First-principles data

La$_{5}$Al$_{3}$Ge$_{3}$O$_{18}$ (P-1) by HSE06 -> enthalpy of formation -2.92 eV atom⁻¹
Sr$_{3}$SnO (strontium tin oxide) (R-3m) by r2SCAN+rVV10 -> volumetric mass density 4.83 g/cm3, signed distance to the hull of all other phases (positive above) 21 meV per atom, E$_{coh}$ 4.13 eV atom⁻¹; vs observed: Sr3SnO (perovskite type, Pm-3m): density = 4.78 g/cm³
Zn2MnTe3 (Cmc21) by r2SCAN -> highest magnetic moment on any atom 4.37 μ_B, volume magnetization μ$_{0M}$ 0.00 T, energy gain of the FM state over the most stable alternative spin configuration -30 meV per magnetic atom
Rb$_{2}$Zn$_{2}$O$_{3}$ (rubidium zinc oxide) (P2$_{1}$/m) by HSE06 -> atomic volume 17.2 A^3/atom
LiZnAlSb$_{2}$ (lithium zinc aluminum antimonide) (P-4m2), H interstitial by the study of a defect (r2SCAN, against HSE06's band edges) -> ΔE$_{f}$ of the defect at midgap under optimal growth conditions for its formation 1.45 eV
ZnAl$_{2}$ZrN$_{4}$ (zinc aluminum zirconium nitride) (Pc) by r2SCAN -> total magnetic moment per atom 0.00 μ_B/atom
Ti$_{3}$Ga$_{2}$N$_{2}$ (titanium gallium nitride) (P-3m1), (0001) facet by learned potential, on a structure that it relaxed and DFT didn't -> MLIP adsorption energy of CO at the MLIP-relaxed geometry, without DFT relaxation -0.10 eV
LiB$_{4}$N$_{4}$ (C2/m) by HSE06 -> calculated E$_{g}$ (direct) 4.02 eV
CuBe$_{2}$AlTe$_{4}$ (copper beryllium aluminum telluride) (Pmn2$_{1}$), H interstitial by r2SCAN+rVV10, against HSE06's band edges -> donor ionization energy 1.70 eV, defect acceptor level above the valence band edge 0.51 eV, deepest defect transition level, from the nearer of the VBM and CBM 0.51 eV, formation energy of H_i⁺ at the VBM 1.44 eV
KBa$_{4}$C$_{12}$H$_{8}$ (P3m1) by r2SCAN+rVV10 -> shear modulus of elasticity 49 GPa, elastic modulus (E) 121 GPa
Si$_{39}$C$_{41}$ (Cm) by HSE06 -> signed distance to the hull of all other phases (positive above) 40 meV per atom
ScRe$_{3}$N$_{6}$ (scandium rhenium nitride) (P6$_{3}$22) by r2SCAN -> enthalpy of formation -0.64 eV atom⁻¹
SrGeTeO$_{6}$ (P312) by HSE06 -> calculated E$_{gap}$ 5.18 eV
Pd5AuPb2 (P4/mmm) by r2SCAN -> volumetric mass density 13.71 g/cm3, signed distance to the hull of all other phases (positive above) 28 meV per atom, E$_{coh}$ 3.94 eV atom⁻¹, density of states at the Fermi energy 0.45 per eV per atom
Mg2TeSe (P63/mmc) by r2SCAN+rVV10 -> calculated E$_{gap}$ 1.39 eV
Cu6CdAl8ThO24 (Pm-3), neutral O vacancy, O-rich by r2SCAN -> defect formation energy 2.58 eV